* HfTa$_{3}$In$_{8}$ [I4/mmm]: rev-vdW-DF2 (remark: doubtful: it includes the strain energy of another functional's geometry) mixing enthalpy with respect to P4/mmm HfIn$_{2}$ and P4/mmm TaIn$_{2}$ -3.055 meV per atom